tetragonal Pt$_{2}$Pd$_{2}$Sr$_{2}$P$_{3}$ (space group I$\bar{4}$m2) by r²SCAN → small-sphere absorption in water over the 400–700 nm range 19 μm²/μm³, small-sphere absorption in water over the 700–1350 nm range 7.5 μm²/μm³
tetragonal GaCo$_{4}$Sr$_{2}$Si$_{3}$ (space group P4mm) by r²SCAN → small-sphere absorption in water over the 400–700 nm range 17 μm²/μm³, small-sphere absorption in water over the 700–1350 nm range 8.2 μm²/μm³
tetragonal Rh$_{2}$YbGe$_{2}$ (space group I4/mmm) by r²SCAN → small-sphere absorption in water over the 400–700 nm range 20 μm²/μm³, small-sphere absorption in water over the 700–1350 nm range 6.2 μm²/μm³
cubic Al$_{12}$Re (space group Im$\bar{3}$) by r²SCAN → small-sphere absorption in water over the 400–700 nm range 7.3 μm²/μm³, small-sphere absorption in water over the 700–1350 nm range 2.2 μm²/μm³
monoclinic MoHfSb$_{4}$ (space group Cm) by r²SCAN → small-sphere absorption in water over the 400–700 nm range 8.5 μm²/μm³, small-sphere absorption in water over the 700–1350 nm range 2.7 μm²/μm³
hexagonal In$_{9}$Ni$_{2}$Ca (space group P6/mmm) by r²SCAN → small-sphere absorption in water over the 400–700 nm range 12 μm²/μm³, small-sphere absorption in water over the 700–1350 nm range 2.9 μm²/μm³
tetragonal Pd$_{4}$Nb$_{5}$As$_{4}$ (space group I4/m) by r²SCAN → small-sphere absorption in water over the 400–700 nm range 13 μm²/μm³, small-sphere absorption in water over the 700–1350 nm range 4.7 μm²/μm³
tetragonal CoThSiC (space group P4/nmm) by r²SCAN → small-sphere absorption in water over the 400–700 nm range 15 μm²/μm³, small-sphere absorption in water over the 700–1350 nm range 7.3 μm²/μm³
Sr2CaLaS4 (space group P2/m) by r2SCAN+rVV10 → small-sphere absorption in water over the 400–700 nm range 3.1 μm²/μm³, small-sphere absorption in water over the 700–1350 nm range 25 μm²/μm³
cubic Ba$_{2}$FeCmO$_{6}$ (space group Fm$\bar{3}$m) by r2SCAN+U → small-sphere absorption in water over the 400–700 nm range 18 μm²/μm³, small-sphere absorption in water over the 700–1350 nm range 18 μm²/μm³
orthorhombic BiRhY (space group Pnma) by r²SCAN → small-sphere absorption in water over the 400–700 nm range 13 μm²/μm³, small-sphere absorption in water over the 700–1350 nm range 7.8 μm²/μm³
cubic PdMg$_{2}$ (space group Fd$\bar{3}$m) by r²SCAN → small-sphere absorption in water over the 400–700 nm range 22 μm²/μm³, small-sphere absorption in water over the 700–1350 nm range 3.1 μm²/μm³
tetragonal ZnNiCaGe$_{2}$ (space group I$\bar{4}$m2) by r²SCAN → small-sphere absorption in water over the 400–700 nm range 13 μm²/μm³, small-sphere absorption in water over the 700–1350 nm range 11 μm²/μm³
hexagonal Rh$_{3}$MnGe$_{2}$ (space group P6$_{3}$/mmc) by r²SCAN → small-sphere absorption in water over the 400–700 nm range 16 μm²/μm³, small-sphere absorption in water over the 700–1350 nm range 5.3 μm²/μm³
NiPt3 (space group Cmmm) by r²SCAN → small-sphere absorption in water over the 400–700 nm range 13 μm²/μm³, small-sphere absorption in water over the 700–1350 nm range 2.4 μm²/μm³
orthorhombic AuSr$_{4}$N$_{2}$ (space group Cmcm) by r2SCAN+rVV10 → small-sphere absorption in water over the 400–700 nm range 23 μm²/μm³, small-sphere absorption in water over the 700–1350 nm range 7.6 μm²/μm³
Pt2Ag4Au3 (space group C2/m) by r²SCAN → small-sphere absorption in water over the 400–700 nm range 22 μm²/μm³, small-sphere absorption in water over the 700–1350 nm range 4.7 μm²/μm³
orthorhombic Ag$_{10}$YBa (space group Pmmm) by r²SCAN → small-sphere absorption in water over the 400–700 nm range 44 μm²/μm³, small-sphere absorption in water over the 700–1350 nm range 3.6 μm²/μm³
CrNiRuAl (space group F-43m) by r²SCAN → small-sphere absorption in water over the 400–700 nm range 11 μm²/μm³, small-sphere absorption in water over the 700–1350 nm range 3.6 μm²/μm³
monoclinic GaCu$_{2}$Y$_{2}$ (space group C2/c) by r²SCAN → small-sphere absorption in water over the 400–700 nm range 26 μm²/μm³, small-sphere absorption in water over the 700–1350 nm range 4.4 μm²/μm³
hexagonal Ag$_{3}$BaS$_{3}$ (space group P6$_{3}$/m) by r2SCAN+rVV10 → small-sphere absorption in water over the 400–700 nm range 1.9 μm²/μm³, small-sphere absorption in water over the 700–1350 nm range 19 μm²/μm³
rhombohedral Sn$_{2}$Cu$_{2}$Mg$_{2}$Ca (space group R$\bar{3}$m) by r²SCAN → small-sphere absorption in water over the 400–700 nm range 8.7 μm²/μm³, small-sphere absorption in water over the 700–1350 nm range 5.1 μm²/μm³
trigonal Ga$_{2}$ZnRh$_{2}$Mg (space group P$\bar{3}$m1) by r²SCAN → small-sphere absorption in water over the 400–700 nm range 23 μm²/μm³, small-sphere absorption in water over the 700–1350 nm range 6.8 μm²/μm³
cubic RuMnTa$_{2}$ (space group Fm$\bar{3}$m) by r²SCAN → small-sphere absorption in water over the 400–700 nm range 6.8 μm²/μm³, small-sphere absorption in water over the 700–1350 nm range 4.7 μm²/μm³
Ba2Mg4SnGe3 (space group P-4m2) by r²SCAN → small-sphere absorption in water over the 400–700 nm range 10 μm²/μm³, small-sphere absorption in water over the 700–1350 nm range 9.5 μm²/μm³
orthorhombic AgPtBa$_{2}$ (space group Amm2) by r²SCAN → small-sphere absorption in water over the 400–700 nm range 20 μm²/μm³, small-sphere absorption in water over the 700–1350 nm range 8.7 μm²/μm³
Li2Pd3Al (space group P-3m1) by r²SCAN → small-sphere absorption in water over the 400–700 nm range 22 μm²/μm³, small-sphere absorption in water over the 700–1350 nm range 4.0 μm²/μm³
tetragonal Ga$_{2}$ZrSc$_{2}$ (space group P4/mbm) by r²SCAN → small-sphere absorption in water over the 400–700 nm range 19 μm²/μm³, small-sphere absorption in water over the 700–1350 nm range 6.5 μm²/μm³
orthorhombic Cu$_{2}$YSb$_{2}$ (space group Cmcm) by r²SCAN → small-sphere absorption in water over the 400–700 nm range 14 μm²/μm³, small-sphere absorption in water over the 700–1350 nm range 6.4 μm²/μm³
monoclinic ZnPdSr$_{2}$N (space group P2$_{1}$/m) by r²SCAN → small-sphere absorption in water over the 400–700 nm range 20 μm²/μm³, small-sphere absorption in water over the 700–1350 nm range 11 μm²/μm³
orthorhombic InZn$_{2}$Zr$_{2}$ (space group Cmmm) by r²SCAN → small-sphere absorption in water over the 400–700 nm range 15 μm²/μm³, small-sphere absorption in water over the 700–1350 nm range 4.9 μm²/μm³
rhombohedral Al$_{12}$Ni$_{6}$Sr (space group R$\bar{3}$m) by r²SCAN → small-sphere absorption in water over the 400–700 nm range 12 μm²/μm³, small-sphere absorption in water over the 700–1350 nm range 3.9 μm²/μm³